Computed values

We ran TASK on interstitial O near the interface of SiO2 with the polar 4H-SiC faces, (0001) and (000-1) (0.3 Å into the 4H-SiC from interface 1, the Si face, (0001), of 4H-SiC against SiO2, bonded to 1 C + 1 Si at charge 0, bonded to 4 Si at charge -2) (remark: one site in one model; one charge is only metastable; its depth differs with its charge; the same calculation in HSE06 missed its lab check) and found that its position of the 0/-1 charge transition level relative to the valence-band maximum of 4H-SiC is 5.84 eV and its position of the 0/-2 charge transition level relative to the valence-band maximum of 4H-SiC is 3.29 eV.